DFT results

Within GGA-PBEsol, LiBrF6 in R-3m (remark: doubtful: two programs disagree under PBEsol) is found to have a volume of 17 Å³/atom.
Y2HfTiN2O4 in C2 was studied in WC, where its volume equals 12 Å³/atom.
In experiments on FeS (P-62c), the band gap is 0.1 eV (p-type). Within HSE, iron sulfide (FeS) in P63/mmc (remark: doubtful) is found to have a theoretical band gap of 1.1 eV.
Ga2PN in P4/mmm was studied in MACE-MPA-0 (machine-learned potential), where its highest zone-centre vibration of the computed cell equals 310.0 cm⁻¹.
SrTiSi2O7 in Cmcm was studied in r²SCAN, where its longest distance from O to its first shell of neighbours equals 1.665 Å.
TlPF6 in R-3 was studied in MS-B86bl, where its formation energy equals -2.3 eV/atom.
Within r²SCAN, the Ni-Au-Cd compound Ni2AuCd in P4/mmm is found to have a mean Fermi velocity of 2.856 10⁵ m/s.
Within r²SCAN, cubic perovskite RbMgCl3 (+0.5% (110) biaxial strain) is found to have a theoretical smallest direct gap of 5.513 eV.
Within r²SCAN, Pb2HfO4 in P42/mbc (on the lattice of Sn2HfO4) (remark: without LO-TO splitting) is found to have a highest zone-center phonon frequency of 664 cm-1.
Within PET-OMat-S (machine-learned potential), the Ca-Ag-Au-In compound Ca6AgAuIn4 in I4/mmm (remark: doubtful: it relaxed to a cell whose proportions differ from the given one's by over 8%) is found to have a formation energy of -0.5 eV/atom.
the Ti-In compound Ti5In3 in Cmmm was studied in rSCAN, where its density of states within about 0.2 eV of the Fermi level equals 1.103 states/eV per atom.
strontium platinum silicide (SrPtSi2) in R-3m was studied in GGA-PBEsol, where its volume equals 20 Å³/atom.